Simulation summary

PBEsol+DMFT run on Fe2B in I4/mcm, +1.2% biaxial strain in the (001) plane finished: largest screened d-shell local moment in the paramagnetic phase = 0.933 μ_B, highest instantaneous on-site magnetic moment of the d electrons = 1.960 μ_B, effective mass enhancement = 2.243
PBEsol+DMFT run on vanadium(II) oxide (VO) in #166, R-3m starting geometry finished: largest screened d-shell local moment in the paramagnetic phase = 0.522 μ_B, highest instantaneous on-site magnetic moment of the d electrons = 1.785 μ_B, effective mass enhancement = 1.868
PBEsol+DMFT run on Zr3Pd2Ni2Bi2Sb2 in Pm finished: largest screened d-shell local moment in the paramagnetic phase = 0.047 μ_B, highest instantaneous on-site magnetic moment of the d electrons = 0.976 μ_B, effective mass enhancement = 1.078
PBEsol+DMFT run on La3VSb5 in #193 finished: largest screened d-shell local moment in the paramagnetic phase = 1.900 μ_B, highest instantaneous on-site magnetic moment of the d electrons = 2.544 μ_B, effective mass enhancement = 2.900
PBEsol+DMFT run on niobium(II) sulfide (NbS) in #187, +2.25% biaxial strain in (0001), no Poisson relaxation finished: largest screened d-shell local moment in the paramagnetic phase = 0.127 μ_B, highest instantaneous on-site magnetic moment of the d electrons = 1.727 μ_B, effective mass enhancement = 1.133
PBEsol+DMFT run on Fe2PdAl2B2 in Cmmm, -2.4% biaxial strain in the (001) plane finished: largest screened d-shell local moment in the paramagnetic phase = 0.663 μ_B, highest instantaneous on-site magnetic moment of the d electrons = 1.766 μ_B, effective mass enhancement = 2.007
PBEsol+DMFT run on SrNiSe3 in #186 finished: largest screened d-shell local moment in the paramagnetic phase = 0.133 μ_B, highest instantaneous on-site magnetic moment of the d electrons = 0.977 μ_B, effective mass enhancement = 1.129
PBEsol+DMFT run on CrN in I4/mmm, -1% biaxial strain in the (110) plane finished: largest screened d-shell local moment in the paramagnetic phase = 2.735 μ_B, highest instantaneous on-site magnetic moment of the d electrons = 2.967 μ_B
PBEsol+DMFT run on NbZnGa in P63/mmc finished: largest screened d-shell local moment in the paramagnetic phase = 0.261 μ_B, highest instantaneous on-site magnetic moment of the d electrons = 1.801 μ_B, effective mass enhancement = 1.215
PBEsol+DMFT run on tetragonal perovskite potassium manganese trifluoride in #140, under uniaxial strain of +3% in the [001] direction (remark: not the ground state) finished: largest screened d-shell local moment in the paramagnetic phase = 4.914 μ_B, highest instantaneous on-site magnetic moment of the d electrons = 4.922 μ_B
PBEsol+DMFT run on Sc2Fe2Al in #71 finished: largest screened d-shell local moment in the paramagnetic phase = 0.836 μ_B, highest instantaneous on-site magnetic moment of the d electrons = 1.948 μ_B, effective mass enhancement = 1.838
PBEsol+DMFT run on Ru5CoNi2 in #139, at 8 gigapascals finished: largest screened d-shell local moment in the paramagnetic phase = 0.906 μ_B, highest instantaneous on-site magnetic moment of the d electrons = 1.671 μ_B, effective mass enhancement = 1.776
PBEsol+DMFT run on Sc2CoGaGe in #12 finished: largest screened d-shell local moment in the paramagnetic phase = 0.159 μ_B, highest instantaneous on-site magnetic moment of the d electrons = 1.427 μ_B, effective mass enhancement = 1.162
PBEsol+DMFT run on Fe2Ru9Cu in #123 finished: largest screened d-shell local moment in the paramagnetic phase = 0.843 μ_B, highest instantaneous on-site magnetic moment of the d electrons = 2.091 μ_B, effective mass enhancement = 1.492
PBEsol+DMFT run on SrNiPtSn2 in #129 finished: largest screened d-shell local moment in the paramagnetic phase = 0.074 μ_B, highest instantaneous on-site magnetic moment of the d electrons = 0.945 μ_B, effective mass enhancement = 1.134
PBEsol+DMFT run on VSn3S7Se in #156 finished: largest screened d-shell local moment in the paramagnetic phase = 1.258 μ_B, highest instantaneous on-site magnetic moment of the d electrons = 2.017 μ_B, effective mass enhancement = 2.152
PBEsol+DMFT run on MnSn6 in Cmcm, at 4 GPa finished: largest screened d-shell local moment in the paramagnetic phase = 3.278 μ_B, highest instantaneous on-site magnetic moment of the d electrons = 3.480 μ_B
PBEsol+DMFT run on CrCo2PdN in #123 finished: largest screened d-shell local moment in the paramagnetic phase = 2.086 μ_B, highest instantaneous on-site magnetic moment of the d electrons = 2.808 μ_B
PBEsol+DMFT run on MnCo5Ga2 in #139, biaxially strained by +1% in the (110) plane finished: largest screened d-shell local moment in the paramagnetic phase = 3.275 μ_B, highest instantaneous on-site magnetic moment of the d electrons = 3.500 μ_B
PBEsol+DMFT run on VSTe in I212121 finished: largest screened d-shell local moment in the paramagnetic phase = 1.046 μ_B, highest instantaneous on-site magnetic moment of the d electrons = 2.030 μ_B, effective mass enhancement = 2.155
PBEsol+DMFT run on MnCo in #123 (remark: not the ground state) finished: largest screened d-shell local moment in the paramagnetic phase = 1.011 μ_B, highest instantaneous on-site magnetic moment of the d electrons = 2.257 μ_B, effective mass enhancement = 2.099
PBEsol+DMFT run on HfZrV2Se2Te6 in Pm finished: largest screened d-shell local moment in the paramagnetic phase = 1.547 μ_B, highest instantaneous on-site magnetic moment of the d electrons = 2.285 μ_B, effective mass enhancement = 2.471
PBEsol+DMFT run on GdMoO4 in #141 finished: largest screened d-shell local moment in the paramagnetic phase = 0.822 μ_B, highest instantaneous on-site magnetic moment of the d electrons = 1.635 μ_B
PBEsol+DMFT run on ErZrCo2 in Fm-3m finished: largest screened d-shell local moment in the paramagnetic phase = 0.394 μ_B, highest instantaneous on-site magnetic moment of the d electrons = 1.470 μ_B, effective mass enhancement = 1.654